crystal  symmetry  system  expt.  method  formation energy from the elements [eV per atom]
cesium manganese indium fluoride (Cs2MnInF6)  No. 131  -  -  DFT-r2SCAN  -2.8
LaAl4Si3  P-1  -  -  DFT-r2SCAN  -0.2
FeNiSi  Pnma  -  -  DFT-r2SCAN  -0.3
BaHg3Fe2Os2O12  No. 201  -  -  r2SCAN+rVV10  -1.3
cobalt molybdenum nitride (Co2Mo5N8)  No. 13  -  -  DFT-r2SCAN  -0.4
β-gold monoselenide  -  NM calculation  AuSe (β, C2/m): formation enthalpy -3.9 kJ/mol (298 K)  r2SCAN+rVV10  -0.1
FeScGeSe5  No. 11  -  -  r2SCAN+rVV10  -0.8
RuSi2O6  No. 4  -  -  DFT-r2SCAN  -2.4